an isolated slab with 6 metal-atom layers built from bulk ferroelectric Pca21 ZrO2 in the (001) orientation (polar axis [001], (1×2) slab, 2 OH⁻/H⁺ adsorbed on the positive/negative faces and 1 Zr-site Ti per 53 Å² cell, dopants in the first cation layer of the positively polarized face) was studied in r2SCAN on r2SCAN+rVV10 geometries (remark: not checked against measurements; sensitive to the arrangement of H), where its doping-induced shift of the vacuum level at the positive polar face relative to that at the negative polar face equals -0.09 eV.
Within LDA on r2SCAN+rVV10 geometries, a free-standing (100) film of 6 cation layers cut from polar orthorhombic (Pca21) Hf0.5Zr0.5O2 (polar axis c, Hf and Zr in alternate planes, 1×2 cell, bare, doped with 2 Y for Hf and 1 O vacancy per 51 Å² cell, dopants in the middle layers) (remark: not checked against measurements; the doped film is only metastable; its sign can depend on which middle layer the dopants took) is found to have a doping-induced change in the vacuum-level step (face with the higher undoped vacuum level minus face with the lower) of -0.39 eV.